Computed values

According to DFT-r2SCAN, GaTa4Te4Se4 [F-43m] has a ρ of 8.17 g/cc, a formation energy with respect to competing phases of -7 meV/atom, a cohesive energy per atom of 4.83 eV atom⁻¹ and a DOS(EF) of 0.71 per eV per atom. At the DFT-HSE06 level, Sn2Ba3S7 [P21/c, #14] shows a calculated band-gap energy of 3.33 eV. According to DFT-r2SCAN, Fe2LuSi2 [I4/mmm, #139] has a formation energy from the elements of -0.56 eV atom⁻¹. According to DFT-r2SCAN, ferrotapiolite (ferrous tantalate) has a ρ of 8.21 g/cc, a formation energy with respect to competing phases of -14 meV/atom and a cohesive energy per atom of 6.92 eV atom⁻¹. Measurements on it find a density of 7.9 g/cm³ (tapiolite). According to DFT-r2SCAN, CaTiO3 (calcium titanium oxide) [R-3, #148] has a rigidity modulus of 66 GPa and a modulus of elasticity in tension of 173 GPa. In the lab, CaTiO3 (perovskite, Pnma) shows a shear modulus of 104 GPa (isotropic aggregate). According to DFT-r2SCAN, OsNbTi [Cmcm, #63] has a ρ of 11.61 g/cc, a formation energy with respect to competing phases of 7 meV/atom, a cohesive energy per atom of 6.94 eV atom⁻¹ and a DOS(EF) of 0.37 per eV per atom. According to DFT-r2SCAN, NbTiSbO6 (11-1) [Cc, #9] has a surface energy per unit area of 0.86 J m⁻². According to DFT-r2SCAN, Nb2Hf2C3 [R-3m, #166] has a formation energy from the elements of -0.86 eV atom⁻¹. At the DFT-r2SCAN level, a neutral Fe vacancy (V_{Fe}) in L12 Pt3Fe (Fe-rich) shows a defect formation enthalpy ΔHf of 1.67 eV. According to DFT-r2SCAN, InTi3C2 MAX phase (elements: metals) has an E_form of the lowest-energy stoichiometric antisite pair of 4.81 eV. At the optB86b-vdW level, La2N [R-3m] shows a V/N of 25.6 Å3/atom. At the r2SCAN+rVV10 level, Sn3Ag3Se8 (0001) [R-3m, #166] shows a surface energy per unit area of 0.26 J m⁻². At the DFT-r2SCAN level, MoGaO2 [P2/c, #13] shows a ρ of 7.13 g/cc, a formation energy with respect to competing phases of 270 meV/atom, a cohesive energy per atom of 4.98 eV atom⁻¹ and a DOS(EF) of 0.19 per eV per atom. At the DFT-r2SCAN level, Mg2BiN [R-3m] shows a ρ of 6.41 g/cc, a formation energy with respect to competing phases of 29 meV/atom, a cohesive energy per atom of 3.24 eV atom⁻¹ and a DOS(EF) of 0.10 per eV per atom. According to derived from HSE06, and from the study of self-trapping (r2SCAN+rVV10, with the carrier's self-interaction removed), with any spin-orbit correction, MgSnB2O6 [R-3, #148] has a calculated bandgap with any SOC correction, minus the depth of the hole polaron level of 4.02 eV. According to DFT-r2SCAN, VSrTlO4 [P212121, #19] has a B0 of 65 GPa.